DFT results

crystal, space group, functional, result
Mg2ZnP2, P3m1, "PBEsol, with HSE06's band energies", "product of the hole mobility and the 3/2 power of the relative DOS effective mass 46 cm² V⁻¹ s⁻¹; μp in the basal plane of a uniaxial (tetragonal, trigonal or hexagonal) crystal 32 cm² V⁻¹ s⁻¹"
CaMg2Sb2, P-3m1, "PBEsol, with HSE06's band energies", "product of the hole mobility and the 3/2 power of the relative DOS effective mass 39 cm² V⁻¹ s⁻¹; μp in the basal plane of a uniaxial (tetragonal, trigonal or hexagonal) crystal 150 cm² V⁻¹ s⁻¹"
CdI2-type SiS2, P-3m1, "PBEsol, with HSE06's band energies", "product of the hole mobility and the 3/2 power of the relative DOS effective mass 320 cm² V⁻¹ s⁻¹; μp in the basal plane of a uniaxial (tetragonal, trigonal or hexagonal) crystal 15 cm² V⁻¹ s⁻¹"
CaGeF6, R-3, "PBEsol, with HSE06's band energies", "product of the hole mobility and the 3/2 power of the relative DOS effective mass 7 cm² V⁻¹ s⁻¹; μp in the basal plane of a uniaxial (tetragonal, trigonal or hexagonal) crystal 0.0 cm² V⁻¹ s⁻¹"
AgCd2InS4, I-42m, "PBEsol, with HSE06's band energies", "product of the hole mobility and the 3/2 power of the relative DOS effective mass 38 cm² V⁻¹ s⁻¹; μp in the basal plane of a uniaxial (tetragonal, trigonal or hexagonal) crystal 33 cm² V⁻¹ s⁻¹"
Mg2Al2Se3S2, P-3m1, "PBEsol, with HSE06's band energies", product of the hole mobility and the 3/2 power of the relative DOS effective mass 27 cm² V⁻¹ s⁻¹; in-plane hole mobility (basal plane) 37 cm² V⁻¹ s⁻¹
CuAl5Te8, P-42m, "PBEsol, with HSE06's band energies", "product of the hole mobility and the 3/2 power of the relative DOS effective mass 49 cm² V⁻¹ s⁻¹; μp in the basal plane of a uniaxial (tetragonal, trigonal or hexagonal) crystal 62 cm² V⁻¹ s⁻¹"
chalcopyrite CdSiP2, -, "PBEsol, with HSE06's band energies", "product of the hole mobility and the 3/2 power of the relative DOS effective mass 88 cm² V⁻¹ s⁻¹; μp in the basal plane of a uniaxial (tetragonal, trigonal or hexagonal) crystal 250 cm² V⁻¹ s⁻¹"